DFT results

Task: estimate the PBEsol on HSE06 geometries result for substitutional beryllium on the gallium site neighboring substitutional silicon on the gallium site (Be(Ga)–Si(Ga)) in monoclinic Ga2O3 (charge +1, spin 1/2, on the Ga site with 4 O at a mean 1.84 Å and the Ga site with 4 O at a mean 1.84 Å, about Cs symmetry, nucleus: Ga with 6 O at 1.92 to 2.08 Å, 4.2 Å from the atom with the most spin, mean of 2 alike).
Answer: quadrupole coupling eQVzz/h of ⁶⁹Ga 20.2 MHz and net spin on the atom (in its Voronoi cell) 0.000 electrons

Task: estimate the PBEsol on HSE06 geometries result for substitutional calcium on the gallium site neighboring a fluorine interstitial (Ca(Ga)–F(i)) in alpha-GaN (charge -1, spin 1/2, about C1 symmetry, nucleus: Ga with 4 N at 1.95 to 2.04 Å and 1 F at 2.00 Å, 2.04 Å from the atom with the most spin).
Answer: quadrupole coupling eQVzz/h of ⁶⁹Ga 19.7 MHz and net spin on the atom (in its Voronoi cell) -0.003 electrons

Q: What does r2SCAN on HSE06 geometries give for W on Ga's site in InGaZnO4 (P2/m) (Ga and Zn ordered in rows, charge +2, spin 1/2, about Cs symmetry, nucleus: Ga with 5 O at 1.85 to 2.14 Å, 3.4 Å from the atom with the most spin, mean of 2 alike) (remark: sensitive to the k-mesh)?
A: The quadrupole coupling eQVzz/h of ⁶⁹Ga is 26.2 MHz and the net spin on the atom (in its Voronoi cell) is 0.002 electrons.

Task: estimate the DD-PBE0 on HSE06 geometries result for substitutional gallium on the aluminum site neighboring substitutional hafnium on the aluminum site (Ga(Al)–Hf(Al)) in wurtzite AlN (P6_3mc, hexagonal) (charge 0, spin 1/2, about C1 symmetry, nucleus: Ga with 4 N at 1.93 to 1.95 Å, part of the defect, 3.14 Å from the atom with the most spin).
Answer: quadrupole coupling eQVzz/h of ⁶⁹Ga 6.41 MHz and net spin on the atom (in its Voronoi cell) 0.009 electrons

Q: What does DD-PBE0 on HSE06 geometries give for substitutional gallium on the silicon site neighboring a silicon-on-carbon antisite defect (Ga(Si)–Si(C)) in 4H-SiC (4H polytype, charge 0, spin 1/2, on the hexagonal site of Si and the quasi-cubic site of C, about Cs symmetry, nucleus: Ga with 3 C at 1.95 to 1.96 Å and 1 Si at 2.29 Å, part of the defect, 2.29 Å from the atom with the most spin)?
A: The quadrupole coupling eQVzz/h of ⁶⁹Ga is 48.9 MHz and the net spin on the atom (in its Voronoi cell) is 0.152 electrons.

Task: estimate the DD-PBE0 on HSE06 geometries result for substitutional chlorine on the oxygen site neighboring substitutional gallium on the aluminum site (Cl(O)–Ga(Al)) in alpha-Al2O3 (R-3c, rhombohedral) (charge +2, spin 1/2, about C1 symmetry, nucleus: Ga with 4 O at 1.80 to 2.11 Å and 1 Cl at 2.33 Å, part of the defect, 2.63 Å from the atom with the most spin).
Answer: quadrupole coupling eQVzz/h of ⁶⁹Ga 47.8 MHz and net spin on the atom (in its Voronoi cell) 0.000 electrons

Q: What does DD-PBE0 on HSE06 geometries give for substitutional aluminum on the tin site neighboring substitutional gallium on the tin site (Al(Sn)–Ga(Sn)) in rutile SnO2 (charge -1, spin 1/2, about Cs symmetry, nucleus: Ga with 6 O at 1.95 to 2.23 Å, part of the defect, 2.23 Å from the atom with the most spin)?
A: The quadrupole coupling eQVzz/h of ⁶⁹Ga is 15.0 MHz and the net spin on the atom (in its Voronoi cell) is -0.006 electrons.